Simulation summary

With LAK on r²SCAN geometries, we obtain for an O atom (bonded to 3 In and 1 Ga; 3.69 Å from the defect) at interstitial H (charge +1; as a hydroxyl; nearest metals Ga at 2.5 Å, In at 2.6 Å, In at 2.7 Å, In at 2.9 Å and Ga at 2.9 Å) in InGaZnO$_{4}$ with an amorphous structure (remark: such values missed their lab check; a learned potential made the glass; includes a lasting rearrangement of the glass) a quadrupole coupling C_Q of ¹⁷O of 2.54 MHz.